Simulation summary

PtSi (Pnma), free-standing 1.08 nm thick (010) film, 6 atomic layers, 300 K, current along [100] | RPBE on rescaled r2SCAN geometries (remark: not checked against measurements) | ballistic conductance per unit width: 5.80 G₀/nm | ballistic conductance normalised to cross-sectional area: 0.410 ×10¹⁵ S/m² | ratio of ballistic conductance per cross-sectional area to that of the bulk: 0.945 | ratio of electrical conductivity to that of the bulk for a common constant relaxation time: 0.601
pseudomorphic V film on monolayer WS$_{2}$ | rev-vdW-DF2 (remark: the same calculation in r2SCAN+rVV10 missed its lab check on wetting; the program warned about an electronic state) | binding energy per atom of the first monolayer relative to free atoms (positive = bound): 3.72 eV
solution-phase equilibrium [Zn(NO$_{3}$)(H$_{2}$O)$_{5}$]⁺ ⇄ [Zn(NO$_{3}$)(OH)(H$_{2}$O)$_{3}$] + H⁺ + H$_{2}$O (solvent: water), ligand, in any protonation state: nitrate | LC-ωPBE-D3(BJ)/SMD//B3LYP-D4 with no outer waters and a literature proton hydration energy (remark: the same calculation in ωB97M-V/SMD missed its lab check; the method's mean absolute error on like measurements is 4.1 log units) | acidity constant pK_a at 25 °C: 8.7
Cu(111) (clean) vs. a-SiO$_{2}$ (4.1 OH nm⁻²), initial uptake of (cyclopentadienyl)tris(dimethylamido)hafnium after the inhibitor 2,2,6,6-tetramethyl-3,5-heptanedione (enol) (100 Pa; a full layer wherever it stays), P$_{prec}$ = 10 Pa | transition-state theory on optB88-vdW//r2SCAN+rVV10 (no better than guessing on published processes) (remark: r2SCAN+rVV10 missed its lab check on sticking probabilities; first steps on ideal surfaces, not a film's selectivity; one patch of a glass that a learned potential made; the slab has a lower form; this approach missed its lab check on selectivity; uptake on Cu(111) is rough; uptake on SiO2 may be too low) | log10 uptake rate on Cu(111) minus log10 uptake rate on SiO$_{2}$ at 150 °C: -4.3 | log10 uptake rate on Cu(111) minus log10 uptake rate on SiO$_{2}$ at 250 °C: 7.6 | log10 uptake rate on Cu(111) minus log10 uptake rate on SiO$_{2}$ at 350 °C: 10.3
cubic silicon (Fd$\bar{3}$m, no. 227), B substituting for Si at an intrinsic stacking fault (ISF) on (111), in the q = -1 charge state | r2SCAN (VASP) (remark: not checked against measurements; may be wrong, to judge by measurements) | segregation energy at the site closest to the fault plane (negative = bound): 0.061 eV | segregation energy at the lowest-energy site near the fault (negative = bound): 0.002 eV
amorphous indium gallium zinc oxide with an atomic ratio of In:Ga:Zn = 1:3:2, Ga atom (bonded to 4 O; to 6 O without the defect; 2.21 Å from the defect) at an O vacancy holding one H (charge -1; as H on metal; the missing O was bonded to 2 In, 1 Ga and 1 Zn; nearest metals In at 2.0 Å, In at 2.2 Å, Ga at 2.2 Å, Zn at 2.3 Å and Ga at 3.5 Å) | DFT-r2SCAN (remark: such values missed their lab check; a learned potential made the glass; metals trap two of the electrons, and in HSE06 such forms are almost never as stable as charge +1) | ⁷¹Ga quadrupole coupling C_Q (eQV_zz/h): 31.3 MHz | electric field gradient asymmetry parameter: 0.21
α-cristobalite SiO$_{2}$(101) at a coverage of 4.9 NH$_{2}$ nm⁻², band of the N-C stretch of CH3 bonded to N (mixed with the N-C stretch of CH2 bonded to C and N; skeletal bend at Hf bonded to five N; the higher in wavenumber of 2 such; one mode per cell) at the reacting site after the step N-H* + Hf(NEtMe)4 → N-Hf(NEtMe)3* + HNEtMe, cell covering 1.6 square nanometres | rev-vdW-DF2 (remark: not checked against measurements; one of several forms of this termination; the product may have lower forms) | IR intensity per cell from the dynamic dipole normal to the surface: 4.9 km/mol
the reaction CH4* → CH3* + H* on Ir(111) precovered with 5.8 CH3C per nm², 1.03 nm² cell | rev-vdW-DF2 | d(C–H) at the transition state for the bond being cleaved: 1.47 angstrom | magnitude of the imaginary frequency at the transition state in the rigid-slab approximation: 953 1/cm | net adsorbate charge at the transition state from Bader analysis: -0.01 e | ZPVE correction to the forward barrier height: -0.12 eV
clean GaN(10-10), neutral Si atom on Ga's site, 1.32 nm² cell | r2SCAN+rVV10 (remark: the reference has a trapped carrier, so it depends on that one's depth) | average distance from the silicon atom in the uppermost atomic layer to the host atoms bonded to it: 1.78 angstrom | average Si–host bond length for Si in the second atomic layer: 1.76 angstrom | d$_{mean}$ of the Si–host bonds, Si in the 3rd atomic layer: 1.77 angstrom | mean length of the Si atom's bonds to the host (in the fourth atomic layer): 1.78 Å | mean distance from silicon in the sixth atomic layer to its bonded host neighbours: 1.78 angstrom
tetragonal tantalum arsenide (I4$_{1}$md, no. 109), freestanding 1.64-nm-diameter nanowire oriented along the [100] direction, Ta$_{21}$As$_{21}$ per period, 42 atoms in total | RPBE on rescaled r2SCAN geometries (remark: partly reconstructed from the ideal cut; functionals differ widely on its moments; its moments gain little, and may vanish with more k-points) | density of states at the Fermi level: 0.508 states/(eV atom)
amorphous indium gallium zinc oxide with an atomic ratio of In:Ga:Zn = 4:1:1, O atom (bonded to 2 In and 1 Ga; 3.59 Å from the defect) at interstitial H (charge -1; as a hydroxyl; nearest metals Ga at 2.3 Å, In at 2.4 Å, In at 2.6 Å, Zn at 2.7 Å and In at 2.7 Å) | LAK on r2SCAN geometries (remark: such values missed their lab check; a learned potential made the glass; metals trap two of the electrons, and in HSE06 such forms are almost never as stable as charge +1) | ¹⁷O QCC (C_Q): 5.16 MHz
gas-phase dissociative electron attachment e⁻ + CHCl=CHCl → CHClCH⁻ (as loosely held pieces) + Cl, parent molecule: (Z)-1,2-dichloroethylene | ωB97M-V//ωB97X-D3(BJ) (remark: not checked against measurements) | minimum energy thermochemically required for the reaction at 0 K: 0.85 eV
isolated neutral Cr–Ba diatomic system, lowest state found, E$_{int}$/V$_{nn}$, with V$_{nn}$ the nuclear repulsion energy | scalar-relativistic r2SCAN (remark: not checked against measurements) | ratio of the interatomic potential to the unscreened nuclear Coulomb repulsion at 1.3 Å: 0.00296 | ratio of the interatomic potential to the unscreened nuclear Coulomb repulsion at 1.4 Å: 0.00207 | ratio of the interatomic potential to the unscreened nuclear Coulomb repulsion at 1.5 Å: 0.00144 | ratio of the interatomic potential to the unscreened nuclear Coulomb repulsion at 1.6 Å: 0.000990 | ratio of the interatomic potential to the unscreened nuclear Coulomb repulsion at 1.8 Å: 0.000475 | ratio of the interatomic potential to the unscreened nuclear Coulomb repulsion at 2 Å: 0.000213
a free-standing (100) film of 6 cation layers cut from non-polar orthorhombic (Pbcn) HfO2, indexed on a 4.9 × 5.7 × 5.2 Å cell, at +3% biaxial strain, bare | PBEsol on r2SCAN+rVV10 geometries (remark: not checked against measurements) | surface energy per unit area (mean of both faces, relative to the equally strained crystal): 1.65 J/m² | E$_{rel}$ (ref. bulk m-phase, P21/c, at zero strain): 710.2 meV per cation | ΔE$_{bulk}$ of the parent crystal at the same strain vs. the strain-free m-phase (P21/c): 168.7 meV per cation | abs. face-to-face vacuum-level offset: 0.00 eV
amorphous InGaZnO4 of low density (4.75 g/cm³), Ga atom (bonded to 4 O at 1.81 to 1.89 Å) (the higher in coupling of 2 such), defect-free, quenched sample 7 | LAK on r2SCAN geometries (remark: such values missed their lab check; a learned potential made the glass; the sign means little, as η is near 1) | ⁷¹Ga quadrupole coupling C_Q (eQV_zz/h): 17.3 MHz
Pd2Al3 (P-3m1), antisite disorder, long-range order parameter 0.75, where 1 is ordered and 0 random | DFT-PBEsol | closest Pd···Pd contact: 2.62 angstrom | smallest separation between any palladium atom and its nearest aluminum neighbour: 2.38 angstrom | closest Al···Al contact: 2.53 angstrom
freestanding (011)-oriented nonpolar Pbcn Hf$_{0.5}$Zr$_{0.5}$O$_{2}$ thin film with a thickness of 7 cation layers, 4.9 x 5.7 x 5.2 Å reference cell for hkl, interleaved Hf and Zr planes, uncovered surfaces | one-shot HSE06 on r2SCAN+rVV10 orbitals and geometries (remark: not checked against measurements) | surface energy per unit area (mean of both faces): 1.59 J/m² | E − E(bulk monoclinic P21/c): 625.0 meV per cation | ΔE$_{bulk}$ of the parent phase relative to the m-phase (P21/c): 82.2 meV per cation
first transition state in the aqueous cleavage of the Hf-O bond of Hf(OH)3-OTi(OH)3 (a cluster model of doped or mixed HfO2) by HF2⁻, 3 further explicit waters, etchant at 1 mol/L, a path on which the metal first binds the new group; at this point: Hf-F forms | ωB97M-V/SMD//B3LYP-D4 (remark: the vibrations don't confirm a saddle) | Wiberg index of the scissile Hf–O bond to the leaving group: 0.77 | central Hf atomic charge (IAO): 1.79 e | IAO partial charge of the leaving oxygen atom: -0.80 e | Wiberg bond order of the Hf–F bond being formed: 0.07
Cu monomer on W(110) with a quarter of the first-layer atoms replaced by Sb | r2SCAN+rVV10 (remark: not checked against measurements; a lower route may have been missed; the added element's arrangement is assumed) | hopping barrier along the easiest diffusion direction: 0.769 eV | surface exchange barrier: 0.912 eV
cubic molybdenum (Im$\bar{3}$m, no. 229), freestanding 2.9 nm (110) film, 13 monolayers, 300 K, transport along [1$\bar{1}$$\bar{1}$] | RPBE on rescaled r2SCAN geometries (remark: not checked against measurements) | ballistic conductance per unit width: 47.4 G₀/nm | ballistic conductance normalised to cross-sectional area: 1.26 ×10¹⁵ S/m² | ratio of ballistic conductance per cross-sectional area to that of the bulk: 1.03 | ratio of electrical conductivity to that of the bulk for a common constant relaxation time: 0.895
gas-phase ion-pair formation e⁻ + iPrCpH → C8H11⁺ (SMILES C[C](C)C1=CC=CC1) + H⁻ + e⁻, parent molecule: 1-isopropylcyclopentadiene | ωB97M-V//ωB97X-D3(BJ) (remark: not checked against measurements) | minimum energy thermochemically required for the reaction at 0 K: 8.79 eV
gaseous bis(tert-butylimido)bis(dimethylamido)tungsten (W(NtBu)2(NMe2)2), W atom (bonded to 4 N), isolated-molecule calculation | HSE06 ΔSCF on r2SCAN+rVV10 geometries (remark: its lab check passed, but lacked some of these elements; its calibration, in a metal, may not carry over; less sure for a transition metal in a compound) | W 4f7/2 XPS binding energy on the vacuum scale with single-line experimental calibration: 38.59 eV
gas-phase reaction IrCp(CO)2 + NH3 → Ir(NH2)(CO)2 + CpH | transition-state theory on CCSD(T)//PBE0-D3(BJ) (remark: not checked against measurements; the saddle lies below the separated products; the barrier from the reactants' complex may be much higher) | log10 of the rate per molecule in s⁻¹ at a co-reactant partial pressure of 100 Pa and 200 °C: -11.3 | log10 of the rate per molecule in s⁻¹ at a co-reactant partial pressure of 100 Pa and 300 °C: -9.0 | log10 of the rate per molecule in s⁻¹ at a co-reactant partial pressure of 100 Pa and 400 °C: -7.3
TiN (100), bare, reaction CoCp(CO)2 → Co(CO)2* + C5H5* (CoCp(CO)2 = dicarbonyl(cyclopentadienyl)cobalt), cell footprint 1.16 nm² | r2SCAN+rVV10 (remark: this method missed its lab check on barriers; a higher saddle may lie on the way; a lower path may exist; the adsorbed molecule has a nearly broken bond; the saddle may be that of another motion) | activation energy E$_{a}$ referenced to the adsorbed state: 1.26 eV
amorphous In-Ga oxide (In:Ga = 1:1), In atom (neighbours O at 2.06, 2.07, 2.10 and 2.12 Å; nearest metal Ga at 3.18 Å; 2.13 Å from the defect) at an O vacancy (charge +1; the missing O was bonded to 2 In and 1 Ga; nearest metals Ga at 2.0 Å, In at 2.1 Å, In at 2.2 Å, Ga at 3.7 Å and In at 3.7 Å) | LAK on r2SCAN geometries (remark: a learned potential made the glass; this form is never the stable one in HSE06) | site-projected s spin magnetisation (PAW sphere): 0.029 electrons | p-orbital spin population in the atom's PAW sphere: 0.018 electrons | d spin density integrated over the atom's PAW sphere: 0.009 electrons
cubic hafnium monocarbide (Fm$\bar{3}$m, no. 225), H at a vacancy trap on the C sublattice, H coordinated by 6 Hf, vacancy formation energy included, H referenced to H$_{2}$ gas and removed C to elemental C | PBEsol on rescaled r2SCAN geometries (remark: not checked against measurements) | heat of solution without zero-point correction: 0.27 eV | E$_{sol}$ incl. r2SCAN ZPE: 0.27 eV
monoclinic HfO2(010) between TiN(001) electrodes with 7.5 more O per nm², O atom (bonded to 4 Hf at 2.06 to 2.81 Å; 4.6 Å into the monoclinic HfO2(010) from the electrode's outer plane) in a stack | PBEsol ΔSCF on r2SCAN geometries (remark: atoms' shifts narrowly missed their lab check; one small model of the interface; the oxide's binding energies are probably too high) | XPS binding energy of O 1s with respect to the Fermi level, calibrated to a single experimental line: 530.67 eV
reaction CpH* → (Cp)* + H* on Ru/Si-terminated CsCl-type RuSi(110) | rev-vdW-DF2 | d(C–H) at the transition state for the bond being cleaved: 1.65 angstrom | magnitude of the imaginary frequency at the transition state in the rigid-slab approximation: 520 1/cm | net adsorbate charge at the transition state from Bader analysis: -0.30 e | ZPVE correction to the forward barrier height: -0.18 eV
dissociation of adsorbed RhF$_{4}$ into adsorbed RhF$_{3}$ and an adsorbed F atom on Si-terminated MnP-type RhSi(011) (axes b < a < c) | harmonic transition-state theory on optB88-vdW//rev-vdW-DF2 (remark: the same calculation in rev-vdW-DF2 missed its lab check on barriers; the saddle is mainly another motion than the bond's breaking; further bonds break past the saddle) | decadic logarithm of the forward rate coefficient in s⁻¹ at 200 °C: 12.1 | decadic logarithm of the forward rate coefficient in s⁻¹ at 300 °C: 12.1 | decadic logarithm of the forward rate coefficient in s⁻¹ at 400 °C: 12.2 | log10 k$_{b}$ (s⁻¹ per site, unit coverages) at 300 °C: 2.4
gas-phase dissociative electron attachment e⁻ + SbH2(OiPr) → SbH(OiPr) + H⁻ | CCSD(T)//ωB97X-D3(BJ) (remark: not checked against measurements) | minimum energy thermochemically required for the reaction at 0 K: 2.00 eV
Li2Sb (P-62c), r2SCAN structure | LAK + Boltzmann transport with a constant relaxation time (remark: the same calculation in r2SCAN missed its lab check on Hall coefficients for a constant mean free path; a component's sign depends on the scattering that is assumed; may not be converged; so anisotropic that a polycrystal's value can lie far from the mean) | ordinary R$_{H}$ at 295 K (H ∥ a, low-field limit, negative if electron-like): 12.1 ×10⁻¹⁰ m³/C | ordinary weak-field Hall coefficient at 295 K with the field along the c axis (negative for electron-like carriers): 41.8 ×10⁻¹⁰ m³/C | direction-averaged initial slope dρ_H/dB of the ordinary Hall resistivity at 295 K (negative if electron-like): 22.0 ×10⁻¹⁰ m³/C
transition state 3 of the Ga(OH)$_{2}$(H$_{2}$O)-PH$_{2}$ + HF$_{2}$⁻ reaction in water (Ga–P scission pathway, cluster model of GaP), 3 further explicit waters, etchant at 1 mol/L, a path on which the metal first binds the new group; at this point: Ga-P breaks | B3LYP-D4/C-PCM | r(Ga–P_leaving): 3.100 angstrom | imaginary frequency (absolute value): 43 1/cm